First-principles data

1. pristine Co(0001), ordered monolayer of the carboxylic acid C12H22O2 (R-COOH → RCOO* + ½ H2, R = undec-10-enyl): optB88-vdW on rev-vdW-DF2 geometries (remark: not checked against measurements; a small difference, which magnifies errors) reaction energy per added molecule (on going from 3.81 to 4.76 per nm², negative if favourable) -2.4 eV, reaction energy per added molecule (on going from 4.76 to 5.44 per nm², negative if favourable) -1.9 eV
2. borophosphosilicate glass (BPSG) with 3 B and 2 P atoms per 14 Si atoms (Si28B6P4O75 cell), reaction P-O + HBr → P-Br + H-O of one molecule with one P-O bond, at one 1.56 Å bond picked as typical, with the attacked P bonded to 4 O, and the leaving O to 1 P and 1 Si at an angle of 143° to the bond, with the molecule beside it, before it reacts: r2SCAN+rVV10 (remark: the glass is a bond-switching model) Bader charge of the attacked P 3.77 e, Bader charge of the leaving O -1.61 e, Bader charge of the molecule's Br -0.20 e, Bader charge of the transferred H 0.22 e
3. O interstitial in a metal–insulator–metal stack of amorphous Al2O3 with Ru(0001) electrodes, 3.6 Å from the electrode's outer plane at interface 1, in the amorphous Al2O3, 10.5×10¹³ per cm²: hybrid DFT (HSE06) (remark: one site in one model; the defect moves or rebonds away from this site; includes a wider rearrangement of the stack; run without spin; only its sign was checked against measurements) shift of the electron barrier (positive if the effective work function rises) -0.11 eV
4. reaction SiCl* → Cl* + Si* on Ru/Si-terminated CsCl-type RuSi(110) precovered with 14.4 Si per nm², 0.97 nm² cell: r2SCAN+rVV10//rev-vdW-DF2 (remark: not checked against measurements; the surface itself rearranges; an adsorbed state may be short-lived) reaction energy (each species adsorbed separately) 0.22 eV